Relaxed structures from a DFT study of C on O's site next to Mg on Al's site in Al2O3 (R-3c)

They can include metastable forms and reference structures, such as a clean host or a free molecule. Learned potentials proposed many of the starting structures, and made any amorphous part.

A periodic cell (Al75CMgO113, net moment 1 μB), relaxed in DD-r2SCAN (32.2% exact exchange):
190
Lattice="4.7188 10.8976 -4.2966 7.0782 -9.5354 -4.2966 -11.797 -1.3622 -4.2966" pbc="T T T"
O -0.717 -1.472 -11.821
O 1.625 0.115 -11.84
O -0.915 1.37 -11.811
Al -0.001 -0.003 -10.987
Al 0.004 -2.726 -10.51
Al -2.342 1.359 -10.496
Al 2.339 1.376 -10.518
O -1.625 -5.353 -9.664
O 0.906 -4.099 -9.672
O 3.048 -2.854 -9.687
O 0.706 -1.254 -9.676
O 5.296 -1.242 -9.721
O -1.434 0.005 -9.656
O 3.194 0.009 -9.686
O 5.429 1.239 -9.652
O 0.712 1.26 -9.673
O -1.633 2.839 -9.663
O 3.079 2.842 -9.68
O -3.804 4.082 -9.656
O 0.91 4.083 -9.675
O -1.639 5.345 -9.679
O -3.765 -4.099 -9.634
O -1.607 -2.847 -9.639
O -3.925 -1.236 -9.589
O -3.967 1.263 -9.638
Mg 7.044 -1.401 -8.913
Al 0.005 -5.458 -8.827
Al -4.711 -5.441 -8.827
Al -2.312 -1.362 -8.793
Al 2.313 -1.39 -8.848
Al -4.716 2.726 -8.815
Al 0.001 2.731 -8.824
Al 4.714 2.712 -8.828
Al -2.364 6.816 -8.835
Al -4.721 -8.166 -8.358
Al 2.349 -4.095 -8.36
Al -0.002 0.016 -8.354
Al 4.57 -0.021 -8.416
Al 9.427 -0.002 -8.36
Al 2.365 4.081 -8.362
Al -4.732 8.171 -8.377
Al -2.343 -4.088 -8.339
Al -4.685 0.008 -8.309
Al -2.36 4.089 -8.342
O -5.462 -4.156 -7.562
O 3.691 -1.42 -7.57
O -3.107 8.059 -7.567
O -0.92 -9.542 -7.528
O -3.086 -8.277 -7.525
O -5.452 -6.684 -7.522
O -0.723 -6.706 -7.519
O 1.446 -5.457 -7.515
O -3.282 -5.444 -7.511
O -0.722 -4.21 -7.507
O 3.991 -4.194 -7.519
O 6.39 -2.673 -7.47
O -3.067 -2.618 -7.496
O 1.598 -2.64 -7.519
O -5.631 -1.369 -7.543
O -0.907 -1.356 -7.505
O 8.621 -1.365 -7.467
O -3.064 -0.102 -7.479
O 1.61 -0.109 -7.513
O -5.426 1.477 -7.493
O -0.726 1.48 -7.513
O 3.933 1.51 -7.542
O 8.712 1.469 -7.495
O -3.267 2.729 -7.506
O 1.434 2.73 -7.524
O 6.169 2.706 -7.505
O -5.439 3.972 -7.518
O -0.725 3.982 -7.52
O 4.002 3.984 -7.523
O 8.712 3.97 -7.51
O -7.775 5.548 -7.523
O 1.645 5.548 -7.55
O -3.092 5.559 -7.528
O -5.633 6.809 -7.532
O -0.921 6.81 -7.528
C 5.968 -0.218 -7.094
Al 4.734 -2.703 -6.762
Al -7.077 -6.838 -6.658
Al -2.358 -6.809 -6.683
Al 2.366 -6.812 -6.678
Al 9.501 -2.76 -6.685
Al -4.712 -2.719 -6.679
Al -0.01 -2.732 -6.676
Al -7.071 1.367 -6.676
Al -2.353 1.372 -6.663
Al 2.339 1.371 -6.687
Al -4.727 5.445 -6.686
Al 0.015 5.448 -6.682
Al 4.716 5.452 -6.685
Al -2.377 9.512 -6.702
Al 7.114 1.392 -6.592
Al 2.353 -9.534 -6.19
Al -4.716 -5.455 -6.199
Al 0.001 -5.458 -6.205
Al 4.721 -5.423 -6.21
Al -7.066 -1.358 -6.212
Al -2.358 -1.355 -6.184
Al 2.35 -1.361 -6.221
Al 7.325 -1.369 -6.218
Al -9.435 2.714 -6.209
Al -4.714 2.723 -6.194
Al -0.004 2.723 -6.203
Al 4.71 2.741 -6.215
Al -2.382 6.803 -6.217
Al 2.362 6.802 -6.208
Al 7.068 6.796 -6.201
O 5.523 -1.056 -5.852
O 3.082 -8.047 -5.365
O 0.916 -6.815 -5.363
O 5.629 -6.787 -5.361
O -1.635 -5.558 -5.378
O 3.088 -5.541 -5.369
O 7.799 -5.549 -5.368
O -8.708 -3.979 -5.409
O -4.004 -3.976 -5.379
O 0.721 -3.979 -5.37
O 5.44 -3.886 -5.351
O -6.167 -2.724 -5.388
O -1.446 -2.725 -5.362
O 3.332 -2.688 -5.358
O -8.711 -1.477 -5.405
O -4.001 -1.471 -5.367
O 0.726 -1.478 -5.364
O -6.348 0.106 -5.373
O -1.629 0.114 -5.357
O 3.085 0.122 -5.385
O -8.52 1.357 -5.372
O -3.802 1.367 -5.357
O 0.911 1.359 -5.369
O -6.352 2.608 -5.363
O -1.636 2.616 -5.363
O 3.078 2.618 -5.366
O -3.997 4.193 -5.365
O 0.721 4.156 -5.36
O 5.453 4.205 -5.372
O -1.455 5.449 -5.375
O 3.288 5.44 -5.375
O 0.769 6.586 -5.413
O 5.443 6.705 -5.377
O 3.083 8.283 -5.374
O 0.955 9.62 -5.363
O 5.643 1.458 -5.3
Al 4.719 -8.17 -4.532
Al -2.364 -4.093 -4.532
Al 2.34 -4.091 -4.544
Al -9.437 -0.004 -4.546
Al -4.713 0.002 -4.519
Al 0.001 -0.001 -4.53
Al 4.714 0.086 -4.545
Al -2.355 4.092 -4.534
Al 2.359 4.088 -4.537
Al 4.714 8.176 -4.54
Al 2.355 -6.821 -4.051
Al -4.721 -2.725 -4.051
Al -0.007 -2.719 -4.053
Al -7.078 1.357 -4.054
Al 2.349 1.372 -4.064
Al 4.728 5.438 -4.068
Al 0.02 5.457 -4.069
Al 4.658 -2.829 -3.974
Al -2.357 1.368 -4.048
O 4.036 -1.261 -3.296
O 1.63 -5.343 -3.224
O -0.912 -4.085 -3.223
O 3.779 -4.137 -3.202
O -3.086 -2.833 -3.22
O 1.648 -2.837 -3.241
O -5.444 -1.253 -3.221
O -0.723 -1.247 -3.217
O -3.271 0.01 -3.229
O 1.453 -0.001 -3.231
O -5.446 1.25 -3.212
O -0.718 1.259 -3.218
O 3.993 1.251 -3.219
O -3.079 2.842 -3.215
O 1.638 2.832 -3.213
O -0.915 4.096 -3.211
O 3.816 4.079 -3.223
O 1.659 5.326 -3.216
Al 2.366 -1.362 -2.407
Al -2.37 -1.349 -2.371
Al -0.004 2.732 -2.386
Al 0.003 0.005 -1.91
O 0.92 -1.366 -1.089
O -1.611 -0.09 -1.064
O 0.724 1.482 -1.078

A periodic cell (Al75CMgO113, charge -1, net moment 2 μB), relaxed in DD-r2SCAN (32.2% exact exchange):
190
Lattice="4.7188 10.8976 -4.2966 7.0782 -9.5354 -4.2966 -11.797 -1.3622 -4.2966" pbc="T T T"
O -0.727 -1.474 -11.816
O 1.62 0.112 -11.833
O -0.899 1.377 -11.807
Al -0.005 -0.006 -10.985
Al -0.008 -2.729 -10.507
Al -2.328 1.379 -10.499
Al 2.34 1.373 -10.516
O 5.291 -1.251 -9.769
O -1.632 -5.346 -9.663
O 0.904 -4.098 -9.671
O 3.05 -2.851 -9.683
O 0.707 -1.256 -9.672
O -1.438 0.006 -9.653
O 3.196 0.005 -9.686
O 0.713 1.258 -9.669
O 5.403 1.271 -9.725
O -1.63 2.846 -9.662
O 3.077 2.84 -9.678
O -3.806 4.089 -9.666
O 0.912 4.086 -9.671
O -1.64 5.342 -9.671
O -3.787 -4.092 -9.639
O -1.615 -2.842 -9.635
O -3.957 -1.238 -9.581
O -3.963 1.272 -9.64
Mg 7.04 -1.394 -8.946
Al -0.002 -5.454 -8.827
Al -4.719 -5.446 -8.828
Al -2.334 -1.364 -8.803
Al 2.324 -1.385 -8.838
Al -4.717 2.731 -8.82
Al 0.003 2.732 -8.825
Al 4.72 2.71 -8.831
Al -2.369 6.817 -8.842
Al 4.611 -0.036 -8.451
Al -4.716 -8.167 -8.36
Al 2.357 -4.093 -8.355
Al -0.004 0.009 -8.354
Al -2.357 4.091 -8.354
Al 2.367 4.078 -8.361
Al -4.74 8.17 -8.375
Al -2.356 -4.088 -8.346
Al -4.705 -0.007 -8.312
Al 9.401 -0.01 -8.345
O -3.114 8.056 -7.577
O -0.928 -9.542 -7.54
O -3.083 -8.278 -7.524
O -5.44 -6.698 -7.516
O -0.721 -6.706 -7.519
O -3.271 -5.452 -7.513
O 1.446 -5.453 -7.517
O -5.439 -4.196 -7.513
O -0.724 -4.206 -7.509
O 3.991 -4.196 -7.515
O -3.069 -2.619 -7.493
O 1.608 -2.63 -7.525
O 6.355 -2.648 -7.461
O -5.631 -1.364 -7.499
O -0.91 -1.358 -7.506
O 3.741 -1.396 -7.539
O -3.07 -0.102 -7.484
O 1.617 -0.113 -7.515
C 6.229 -0.019 -7.47
O -5.431 1.476 -7.502
O -0.726 1.477 -7.514
O 3.957 1.492 -7.545
O 8.754 1.5 -7.493
O -3.269 2.733 -7.512
O 1.44 2.722 -7.524
O 6.174 2.738 -7.499
O -5.444 3.974 -7.518
O -0.724 3.977 -7.519
O 4 3.978 -7.522
O 8.721 3.988 -7.515
O 1.647 5.543 -7.545
O -7.797 5.55 -7.516
O -3.096 5.555 -7.525
O -5.643 6.808 -7.525
O -0.92 6.801 -7.531
O 8.574 -1.35 -7.448
Al -7.079 -6.801 -6.683
Al -2.357 -6.809 -6.682
Al 2.363 -6.812 -6.678
Al -4.714 -2.727 -6.673
Al -0.007 -2.731 -6.675
Al 4.731 -2.708 -6.69
Al 9.446 -2.727 -6.675
Al -7.077 1.361 -6.681
Al -2.357 1.371 -6.67
Al 2.356 1.362 -6.689
Al -4.733 5.446 -6.683
Al 0.015 5.441 -6.678
Al 4.721 5.442 -6.682
Al -2.376 9.515 -6.725
Al 7.154 1.416 -6.594
Al 2.352 -9.531 -6.197
Al 0.003 -5.454 -6.204
Al -4.718 -5.449 -6.205
Al 4.721 -5.44 -6.205
Al -7.078 -1.364 -6.211
Al -2.358 -1.359 -6.189
Al 2.356 -1.367 -6.216
Al 7.142 -1.354 -6.196
Al -9.435 2.725 -6.211
Al -4.717 2.724 -6.199
Al 0 2.716 -6.203
Al 4.725 2.714 -6.214
Al -2.386 6.795 -6.229
Al 2.362 6.799 -6.205
Al 7.073 6.809 -6.211
O 3.083 -8.051 -5.366
O 0.914 -6.812 -5.367
O 5.635 -6.807 -5.369
O -1.632 -5.56 -5.376
O 3.081 -5.554 -5.369
O 7.803 -5.556 -5.37
O -8.723 -3.982 -5.389
O -3.995 -3.979 -5.368
O 0.722 -3.98 -5.367
O -6.165 -2.726 -5.375
O -1.445 -2.727 -5.361
O 3.272 -2.722 -5.371
O -8.723 -1.471 -5.388
O -3.993 -1.474 -5.364
O 0.723 -1.477 -5.368
O 5.454 -1.469 -5.36
O -6.354 0.109 -5.369
O -1.628 0.113 -5.363
O 3.089 0.108 -5.378
O -8.522 1.363 -5.374
O -3.803 1.367 -5.367
O 0.917 1.353 -5.373
O -6.355 2.613 -5.368
O -1.638 2.615 -5.367
O 3.084 2.611 -5.371
O -3.998 4.192 -5.366
O 0.72 4.153 -5.364
O 5.449 4.195 -5.368
O -1.456 5.448 -5.373
O 3.285 5.435 -5.373
O 0.767 6.582 -5.409
O 5.439 6.701 -5.371
O 3.078 8.277 -5.369
O 0.972 9.623 -5.393
O 5.435 -3.982 -5.349
O 5.642 1.398 -5.316
Al 4.726 -8.176 -4.532
Al -2.361 -4.095 -4.528
Al 2.361 -4.082 -4.536
Al -9.438 -0.001 -4.544
Al -4.712 0 -4.526
Al 0.003 -0.003 -4.53
Al 4.731 0.004 -4.543
Al -2.354 4.094 -4.529
Al 2.353 4.082 -4.538
Al 4.704 8.174 -4.534
Al 2.361 -6.811 -4.055
Al -4.719 -2.731 -4.052
Al -0.005 -2.725 -4.053
Al 4.723 -2.722 -4.064
Al -7.076 1.358 -4.059
Al -2.355 1.368 -4.055
Al 2.365 1.36 -4.064
Al 4.717 5.443 -4.063
Al 0.006 5.472 -4.057
O 1.638 -5.336 -3.221
O -0.911 -4.091 -3.22
O 3.803 -4.082 -3.222
O -3.083 -2.838 -3.217
O 1.633 -2.835 -3.227
O -5.44 -1.252 -3.235
O -0.724 -1.25 -3.219
O 3.997 -1.252 -3.226
O -3.268 0.014 -3.239
O 1.448 -0.002 -3.227
O -5.438 1.258 -3.227
O -0.716 1.258 -3.225
O 3.996 1.25 -3.219
O -3.079 2.838 -3.218
O 1.642 2.828 -3.219
O -0.912 4.089 -3.221
O 3.811 4.081 -3.223
O 1.646 5.329 -3.215
Al 2.361 -1.365 -2.396
Al -2.367 -1.345 -2.371
Al 0.001 2.73 -2.39
Al 0.004 0.005 -1.91
O 0.911 -1.367 -1.081
O -1.604 -0.091 -1.067
O 0.728 1.48 -1.08

A periodic cell (Al75CMgO113, charge +1), relaxed in r2SCAN:
190
Lattice="4.7594 10.9914 -4.332 7.1392 -9.6175 -4.332 -11.8986 -1.3739 -4.332" pbc="T T T"
O -0.726 -1.47 -11.917
O 1.649 0.113 -11.918
O -0.916 1.375 -11.929
Al 0.005 0.017 -11.073
Al -0.014 -2.695 -10.587
Al -2.364 1.365 -10.618
Al 2.375 1.371 -10.576
O -1.663 -2.843 -9.753
O -4.019 -1.283 -9.758
O -1.45 0.005 -9.758
O -4.006 1.215 -9.812
O 0.729 1.281 -9.752
O 5.496 1.272 -9.755
O -1.655 2.86 -9.778
O 3.116 2.865 -9.762
O -1.762 -5.329 -9.707
O -3.877 -4.108 -9.747
O 0.931 -3.956 -9.677
O 3.131 -2.802 -9.725
O 5.494 -1.258 -9.746
O 0.736 -1.225 -9.749
O 3.307 0.011 -9.73
O -3.896 4.103 -9.703
O 0.922 4.12 -9.749
O -1.676 5.374 -9.742
Al -0.055 -5.339 -8.961
Al -4.772 -5.49 -8.897
Al -2.361 -1.371 -8.908
Al 2.378 -1.353 -8.888
Al 7.141 -1.374 -8.905
Al -4.721 2.62 -8.929
Al -0.014 2.755 -8.92
Al 4.762 2.753 -8.911
Al -2.394 6.86 -8.895
Al -4.728 -0.082 -8.466
Al -4.762 -8.239 -8.423
Al -2.425 -4.105 -8.41
Al 2.401 -4.094 -8.384
Al 0.003 0.003 -8.426
Al 4.757 0.006 -8.409
Al 9.518 -0.003 -8.428
Al -2.403 4.115 -8.424
Al 2.375 4.117 -8.433
Al -4.756 8.24 -8.415
O -5.445 1.376 -7.712
O -3.277 2.717 -7.654
O -0.936 -9.661 -7.557
O -3.098 -8.354 -7.594
O -5.491 -6.761 -7.581
O -0.714 -6.755 -7.643
O -3.32 -5.493 -7.571
O 1.44 -5.5 -7.632
O -5.5 -4.239 -7.565
O -0.75 -4.217 -7.58
O -3.115 -2.638 -7.57
O 6.407 -2.633 -7.578
O -5.683 -1.399 -7.578
O -0.909 -1.381 -7.588
O 3.843 -1.358 -7.559
O 8.591 -1.376 -7.588
O -3.088 -0.14 -7.598
O 1.648 -0.101 -7.574
O 6.413 -0.112 -7.592
O -0.726 1.484 -7.589
O 4.024 1.5 -7.577
O 8.795 1.481 -7.611
O 1.461 2.754 -7.576
O 6.214 2.757 -7.589
O -0.741 4.009 -7.598
O 4.028 4.011 -7.58
O 8.788 4.011 -7.599
O -7.891 5.628 -7.581
O -3.151 5.594 -7.568
O 1.652 5.598 -7.574
O -5.683 6.866 -7.579
O -0.935 6.862 -7.579
O -3.109 8.128 -7.576
O 4.044 -4.221 -7.546
O 1.668 -2.617 -7.548
O -7.823 2.875 -7.267
O -5.756 3.971 -7.307
Al -2.382 -6.862 -6.752
Al 2.376 -6.859 -6.764
Al -6.98 1.236 -6.785
Al -2.378 1.347 -6.752
Al 7.146 1.371 -6.771
Al -0.018 5.491 -6.752
Al 4.769 5.482 -6.776
Al -7.139 -6.884 -6.744
Al -4.756 -2.762 -6.727
Al 0.007 -2.74 -6.734
Al 4.76 -2.74 -6.721
Al 9.499 -2.734 -6.732
Al 2.373 1.376 -6.744
Al -2.374 9.594 -6.715
Al -4.767 5.546 -6.631
Al 0.003 -5.495 -6.285
Al 4.759 -5.493 -6.255
Al -7.139 -1.415 -6.256
Al -2.369 -1.38 -6.252
Al 7.128 -1.373 -6.26
Al -0.031 2.731 -6.282
Al 4.77 2.743 -6.254
C -6.688 3.207 -6.268
Al 2.371 6.872 -6.261
Al 7.141 6.861 -6.25
Al 2.394 -9.632 -6.247
Al -4.773 -5.504 -6.249
Al 2.386 -1.371 -6.243
Mg -4.628 2.675 -6.195
Al -9.519 2.756 -6.193
Al -2.381 6.872 -6.245
O 5.681 1.34 -5.454
O 3.101 -8.131 -5.436
O 0.916 -6.869 -5.438
O 5.686 -6.87 -5.424
O -1.646 -5.613 -5.431
O 3.099 -5.606 -5.426
O 7.866 -5.607 -5.411
O -8.796 -4.012 -5.412
O -4.037 -4.027 -5.403
O 0.73 -4.018 -5.423
O 5.484 -4.015 -5.4
O -6.22 -2.755 -5.401
O -1.452 -2.755 -5.407
O 3.303 -2.744 -5.393
O -8.78 -1.481 -5.412
O -4.024 -1.514 -5.406
O 0.742 -1.488 -5.402
O 5.485 -1.491 -5.412
O -6.381 0.135 -5.411
O -1.597 0.087 -5.424
O 3.109 0.13 -5.411
O -3.741 1.239 -5.381
O -8.526 1.388 -5.385
O 0.937 1.399 -5.406
O -1.666 2.639 -5.43
O 3.135 2.68 -5.366
O 0.671 4.226 -5.44
O 5.488 4.242 -5.377
O -4.024 4.336 -5.362
O -1.461 5.505 -5.41
O 3.286 5.463 -5.386
O 0.729 6.748 -5.411
O 5.484 6.759 -5.398
O 3.114 8.348 -5.416
O 0.928 9.606 -5.414
Al 2.252 4.122 -4.653
Al 4.76 -8.246 -4.595
Al -2.38 -4.13 -4.58
Al 2.375 -4.123 -4.574
Al -9.527 -0.011 -4.574
Al -4.724 -0.028 -4.562
Al 0.022 -0.001 -4.577
Al 4.763 -0.014 -4.587
Al -2.388 4.131 -4.573
Al 4.759 8.274 -4.565
Al 4.718 5.575 -4.169
Al 2.383 -6.87 -4.11
Al -4.76 -2.759 -4.084
Al 4.753 -2.759 -4.077
Al -0.001 -2.749 -4.088
Al -2.366 1.355 -4.097
Al 2.397 1.375 -4.088
Al -0.023 5.513 -4.086
Al -7.204 1.294 -4.005
O 1.649 -5.393 -3.251
O 4.046 1.247 -3.253
O -5.508 1.306 -3.322
O -0.708 1.273 -3.256
O -3.106 2.86 -3.259
O -0.908 4.124 -3.251
O 1.684 5.359 -3.27
O -0.922 -4.134 -3.238
O 3.829 -4.136 -3.235
O -3.107 -2.869 -3.243
O 1.643 -2.871 -3.239
O -5.489 -1.257 -3.247
O -0.719 -1.264 -3.243
O 4.025 -1.269 -3.243
O -3.298 -0.011 -3.219
O 1.471 0.007 -3.248
O 1.733 2.899 -3.239
Al -2.368 -1.381 -2.405
Al 2.374 -1.382 -2.406
Al 0.009 2.758 -2.409
Al 0.004 0.005 -1.932
O 0.928 -1.365 -1.082
O -1.641 -0.113 -1.09
O 0.746 1.498 -1.102

A periodic cell (Al75CMgO113, net moment 1 μB), relaxed in r2SCAN:
190
Lattice="4.7594 10.9914 -4.332 7.1392 -9.6175 -4.332 -11.8986 -1.3739 -4.332" pbc="T T T"
O -0.724 -1.485 -11.918
O 1.64 0.116 -11.937
O -0.923 1.382 -11.908
Al -0.001 -0.003 -11.079
Al 0.004 -2.749 -10.594
Al -2.362 1.371 -10.581
Al 2.36 1.387 -10.601
O 0.914 -4.135 -9.752
O 3.075 -2.879 -9.767
O 0.713 -1.264 -9.756
O 5.342 -1.253 -9.803
O 3.223 0.01 -9.764
O 0.719 1.271 -9.753
O 3.106 2.866 -9.759
O 0.919 4.118 -9.755
O -1.653 5.391 -9.759
O -1.639 -5.399 -9.744
O -3.799 -4.133 -9.714
O -1.621 -2.871 -9.718
O -3.958 -1.245 -9.666
O -1.446 0.005 -9.735
O 5.477 1.25 -9.732
O -4.002 1.274 -9.717
O -1.647 2.863 -9.743
O -3.837 4.117 -9.736
Mg 7.103 -1.414 -8.989
Al -4.752 -5.486 -8.902
Al 0.004 -5.505 -8.902
Al -2.331 -1.373 -8.867
Al 2.334 -1.402 -8.922
Al -4.757 2.75 -8.89
Al 4.755 2.735 -8.903
Al 0.002 2.754 -8.899
Al -2.385 6.875 -8.91
Al 4.614 -0.022 -8.482
Al -4.761 -8.236 -8.424
Al -2.364 -4.122 -8.406
Al 2.37 -4.13 -8.427
Al -4.724 0.007 -8.375
Al -0.002 0.016 -8.42
Al 9.508 -0.002 -8.426
Al -2.38 4.125 -8.408
Al 2.385 4.116 -8.429
Al -4.773 8.241 -8.444
O -0.927 -9.625 -7.59
O -3.112 -8.348 -7.587
O -0.73 -6.764 -7.582
O -5.499 -6.741 -7.584
O -3.311 -5.49 -7.574
O 1.458 -5.504 -7.577
O -5.509 -4.192 -7.625
O -0.729 -4.246 -7.569
O 4.025 -4.229 -7.58
O 1.613 -2.662 -7.58
O -3.093 -2.641 -7.557
O -5.679 -1.381 -7.604
O -0.914 -1.367 -7.567
O 3.724 -1.432 -7.631
O 1.624 -0.11 -7.575
O -5.472 1.489 -7.556
O -0.732 1.493 -7.575
O 3.968 1.522 -7.603
O 8.787 1.482 -7.557
O 6.222 2.731 -7.567
O -3.295 2.752 -7.568
O 1.447 2.753 -7.586
O -5.486 4.006 -7.58
O -0.731 4.016 -7.582
O 4.036 4.018 -7.585
O 8.787 4.005 -7.571
O -7.842 5.596 -7.585
O -3.118 5.607 -7.59
O 1.66 5.595 -7.613
O -5.682 6.868 -7.594
O -0.929 6.869 -7.59
O -3.134 8.128 -7.63
O 6.443 -2.696 -7.533
O 8.694 -1.376 -7.528
O -3.09 -0.103 -7.539
C 6.032 -0.212 -7.168
Al 4.775 -2.726 -6.817
Al -2.397 9.593 -6.76
Al -7.138 -6.897 -6.714
Al -2.379 -6.867 -6.74
Al 2.386 -6.871 -6.735
Al -0.01 -2.755 -6.733
Al 9.582 -2.783 -6.742
Al -4.753 -2.742 -6.736
Al -7.132 1.379 -6.733
Al -2.373 1.384 -6.719
Al 2.359 1.382 -6.744
Al -4.768 5.492 -6.743
Al 0.015 5.495 -6.74
Al 4.756 5.499 -6.742
Al 7.175 1.404 -6.648
Al 0.001 -5.505 -6.254
Al 4.761 -5.47 -6.259
Al -7.127 -1.369 -6.26
Al 2.37 -1.373 -6.27
Al 7.386 -1.376 -6.269
Al -9.517 2.738 -6.258
Al -0.004 2.747 -6.252
Al 4.75 2.765 -6.265
Al -2.403 6.861 -6.266
Al 2.382 6.86 -6.257
Al 2.374 -9.616 -6.239
Al -4.756 -5.503 -6.248
Al -2.378 -1.367 -6.233
Al -4.754 2.747 -6.243
Al 7.129 6.854 -6.25
O 5.569 -1.075 -5.89
O -8.783 -4.013 -5.453
O 0.775 6.643 -5.458
O 3.109 -8.116 -5.409
O 0.924 -6.874 -5.408
O 5.677 -6.845 -5.405
O -1.649 -5.607 -5.423
O 3.114 -5.589 -5.413
O 7.866 -5.596 -5.412
O -4.039 -4.011 -5.423
O 0.727 -4.014 -5.415
O 5.486 -3.921 -5.394
O -6.22 -2.747 -5.432
O -1.458 -2.748 -5.406
O 3.359 -2.711 -5.402
O -8.787 -1.489 -5.45
O -4.036 -1.484 -5.411
O 0.732 -1.491 -5.408
O -6.403 0.108 -5.417
O -1.643 0.115 -5.401
O 3.111 0.123 -5.429
O -8.593 1.369 -5.416
O -3.835 1.379 -5.401
O 0.919 1.371 -5.413
O -6.407 2.631 -5.407
O -1.651 2.638 -5.407
O 3.105 2.641 -5.41
O -4.031 4.229 -5.409
O 0.727 4.192 -5.404
O 5.499 4.241 -5.416
O -1.468 5.495 -5.42
O 3.316 5.487 -5.419
O 5.489 6.763 -5.42
O 3.109 8.354 -5.418
O 0.964 9.702 -5.407
O 5.69 1.468 -5.345
Al 4.76 -8.24 -4.572
Al -2.384 -4.128 -4.571
Al 2.359 -4.126 -4.584
Al -9.519 -0.004 -4.585
Al -4.753 0.002 -4.558
Al 0.001 -0.001 -4.569
Al 4.754 0.084 -4.584
Al -2.375 4.128 -4.573
Al 2.379 4.123 -4.576
Al 4.754 8.247 -4.579
Al 2.376 -6.879 -4.083
Al -4.762 -2.748 -4.082
Al -0.008 -2.743 -4.085
Al -7.139 1.368 -4.085
Al -2.377 1.38 -4.079
Al 2.369 1.384 -4.095
Al 0.02 5.504 -4.102
Al 4.769 5.485 -4.099
Al 4.698 -2.854 -4.004
O 1.643 -5.389 -3.251
O 1.661 -2.862 -3.267
O 4.07 -1.272 -3.322
O -3.3 0.01 -3.255
O 1.465 -0.001 -3.257
O 3.811 -4.173 -3.227
O -0.92 -4.12 -3.25
O -3.113 -2.858 -3.247
O -5.491 -1.264 -3.248
O -0.73 -1.258 -3.243
O -5.492 1.26 -3.238
O -0.724 1.27 -3.244
O 4.028 1.262 -3.246
O -3.105 2.867 -3.241
O 1.652 2.856 -3.239
O -0.923 4.132 -3.238
O 3.849 4.115 -3.249
O 1.673 5.372 -3.243
Al -2.391 -1.36 -2.392
Al 2.386 -1.374 -2.429
Al -0.004 2.756 -2.408
Al 0.003 0.006 -1.923
O 0.927 -1.377 -1.097
O -1.625 -0.09 -1.073
O 0.73 1.495 -1.087
